| Crystal | Symmetry | System | Functional | Remark | Integrated p spin density inside the atomic PAW sphere [electrons] |
|---|---|---|---|---|---|
| alpha-Al2O3 | R-3c | La on Al's site next to Y on Al's site, charge -1, spin 1/2, about C1 symmetry, nucleus: O with 3 Al at 1.78 to 1.97 Å and 1 La at 2.18 Å, 3.19 Å from the atom with the most spin | hybrid DFT (HSE06) | - | 0.028 |
| m-ZrO2 | - | Nb_Zr–Sc_Zr pair, charge +1, spin 1/2, about C1 symmetry, nucleus: O with 2 Zr at 2.18 to 2.26 Å and 1 Sc at 2.20 Å, with the most spin | hybrid DFT (HSE06) | a lower, rearranged state exists | 0.664 |
| bixbyite In2O3 | - | Hf_In–Mg_In pair, charge +1, spin 1/2, on the In site with 6 O at a mean 2.18 Å and the In site with 6 O at a mean 2.19 Å, about C1 symmetry, nucleus: O with 4 In at 2.13 to 2.32 Å, 2.66 Å from the atom with the most spin | hybrid DFT (HSE06) | - | 0.107 |